Computed values

r²SCAN gives monoclinic lithium ytterbium iron nitride LiYb₂Fe₂N₃ [C2/c] an electrons per atom (filled shells, N 2p) of 4.2 and a band centre from the Fermi level (filled shells, N 2p) of -4.52 eV.
r²SCAN predicts that cubic TiCoOsAl intermetallic [F4̄3m] has a nearest neighbours (Co–Al) of 2.57 Å, a nearest neighbours (Ti–Co) of 2.57 Å and a nearest neighbours (Ti–Os) of 2.57 Å.
r²SCAN+U+rVV10 gives monoclinic C₁₈H₃₀Ni₂O₂₄Zn [C2] a magnetic moment of 0.05 μB per atom.
r²SCAN+rVV10 gives monoclinic thallium indium uranium selenide Tl₃InU₂Se₆ [C2/m] a largest spin moment within a sphere of 2.45 μB.
r²SCAN predicts that tetragonal Al₂CuPdIr₂Ti₂ [P4̄m2] has a permittivity at 633 nm (ε1) of 4.0 and a permittivity at 633 nm (ε2) of 20.
r²SCAN+U predicts that tetragonal FeCa₂SbO₆ [I4/m] has a mean Bader charge (Ca) of 1.63 e, a mean Bader charge (Fe) of 1.98 e, a mean Bader charge (Sb) of 3.07 e and a mean Bader charge (O) of -1.38 e.
r²SCAN predicts that rhombohedral magnesium hafnium carbide MgHf₂C [R3̄m] has an absorption of a small sphere in water (400 to 700 nm) of 20 μm²/μm³ and an absorption of a small sphere in water (700 to 1350 nm) of 5.2 μm²/μm³.
r²SCAN+rVV10 gives monoclinic Ca₃Ga₂Bi₄ intermetallic [C2/c] a states at the Fermi level per eV per atom of its element (Ca 3d) of 0.016, a states at the Fermi level per eV per atom of its element (Ga 4s) of 0.028, a states at the Fermi level per eV per atom of its element (Ga 4p) of 0.008, a states at the Fermi level per eV per atom of its element (Bi 6s) of 0.002 and a states at the Fermi level per eV per atom of its element (Bi 6p) of 0.028.
r²SCAN shifted to the HSE06 gap predicts that triclinic NbTeO₅ [P1] has a refractive index at long wavelengths of 2.26, an electronic permittivity of 5.12, a refractive index at 589 nm of 2.36, a birefringence at long wavelengths of 0.199, a birefringence at 589 nm of 0.240 and a Abbe number of 17.
r²SCAN predicts that hexagonal vanadium aluminum boride VAlB₄ [P6/mmm] has a log moment slope with log volume of 5.38 and a hydrostatic bulk modulus of 218 GPa.
r²SCAN+rVV10 gives cubic francium thallium gold chloride Fr₂TlAuCl₆ [Fm3̄m] a unscreened plasma energy of free electrons of 1.87 eV, a lowest plasmon of 2.33 eV, a width of clear window above plasmon of 1.23 eV, a plasmonic quality −ε1/ε2 at 633 nm of 0.34, a sunlight absorbed by an opaque piece of 70 % and a daylight through a 10 nm film of 83 %.
r²SCAN predicts that iridarsenite (IrAs2) [P21/c] has a mean Bader charge (Ir) of -0.27 e and a mean Bader charge (As) of 0.13 e.
r²SCAN gives monoclinic rubidium magnesium fluoride Rb₂Mg₃F₈ [C2/m] a distance to the next valence band of 0.00 eV.
r²SCAN gives Zr2ZnC [Cmcm] a bulk modulus of 134 GPa.
r²SCAN predicts that tetragonal tantalum vanadium antimonide TaV₂Sb [P4₂/mmc] has an electrons per atom (filled shells, Ta 5d) of 4.3, a band centre from the Fermi level (filled shells, Ta 5d) of -2.38 eV, an electrons per atom (filled shells, V 3d) of 4.0, a band centre from the Fermi level (filled shells, V 3d) of -1.36 eV, an electrons per atom (filled shells, Sb 5s) of 1.4 and a band centre from the Fermi level (filled shells, Sb 5s) of -10.98 eV.
r²SCAN+rVV10 gives Zr3Sn2Se8 [C2/m] an electron mass (at 14° from a) of 0.28 m_e, an electron mass (along b) of 0.37 m_e and an electron mass (at 14° from the normal to the ab plane) of 3.8 m_e.